Calculated properties

We ran r2SCAN on Al<sub>3</sub>PAs<sub>2</sub> (space group I-4m2) (at 1 GPa) and found that its lattice constant a is 3.951 Å, its lattice constant c is 16.74 Å, its density is 3.327 g/cm³, its mean distance to the nearest neighbour is 2.409 Å, its shortest distance from P to its first shell of neighbours is 2.382 Å and its longest distance from P to its first shell of neighbours is 2.382 Å.
When Cd<sub>3</sub>Hg<sub>2</sub>Se<sub>2</sub>Te<sub>3</sub> (space group R3m) is calculated with Stillinger-Weber (force field), the volume is 31 Å³/atom.